First-principles data

Zn8Se7Te in R3m by Stillinger-Weber (force field) => c44 24.33 GPa
BaTiAg2Sb4 in P4mm by PET-OMAD-S (machine-learned potential) => c44 17.63 GPa
ordered AlP0.6Sb0.4 in R3m by MACE-MPA-0 (machine-learned potential) => c44 29.98 GPa
hcp aluminium by SevenNet-0 (machine-learned potential) => c44 21.61 GPa, Poisson's ratio (Voigt–Reuss–Hill average) 0.370, longitudinal wave velocity of the polycrystalline aggregate 6.255 km s⁻¹, isotropic aggregate VS 2.843 km s⁻¹, θD from elastic constants 375.1 K [expt.: Al (856-layer polytype, Fm-3m): Debye temperature = 420 K (calorimetric, from temperature where cv = 2.856R); Al (Fm-3m): longitudinal speed of sound = 6.26 km/s (polycrystal, 293 K), transverse speed of sound = 3.04 km/s (approximate); Al (fcc, Fm-3m): Poisson's ratio = 0.33]
Ta3W3C4 in P3m1 by MACE-MPA-0 (machine-learned potential) => c44 81.95 GPa
La6AlSn in P4/mmm by PET-OMat-S (machine-learned potential) => c44 26.82 GPa
rock-salt burnt lime by PBE => c44 74.96 GPa [expt.: C44 = 83 GPa]
In4NPAs2 in P-42m by PET-OMat-S (machine-learned potential) => c44 34.61 GPa
In4Ga3As7 in R3m by PET-OMat-S (machine-learned potential) => c44 24.85 GPa, Poisson's ratio (Voigt–Reuss–Hill average) 0.269, hardness (Vickers, empirical estimate) 4.234 GPa, longitudinal wave velocity of the polycrystalline aggregate 4.130 km s⁻¹, isotropic aggregate VS 2.321 km s⁻¹, θD from elastic constants 255.7 K
ScInGaN3 in P3m1 by PET-OMAD-S (machine-learned potential) => c44 87.73 GPa, Poisson's ratio (Voigt–Reuss–Hill average) 0.292, longitudinal wave velocity of the polycrystalline aggregate 6.842 km s⁻¹, isotropic aggregate VS 3.706 km s⁻¹, θD from elastic constants 553.0 K
ordered InSe0.75S0.25 in P3m1 by PET-OMAD-S+D3(BJ) (machine-learned potential) => c44 15.90 GPa, Poisson's ratio (Voigt–Reuss–Hill average) 0.283
InGa3Al2N6 in R3 by PET-OMAD-S (machine-learned potential) => c44 79.83 GPa, Poisson's ratio (Voigt–Reuss–Hill average) 0.270, hardness (Vickers, empirical estimate) 14.32 GPa, longitudinal wave velocity of the polycrystalline aggregate 7.415 km s⁻¹, isotropic aggregate VS 4.162 km s⁻¹, θD from elastic constants 607.8 K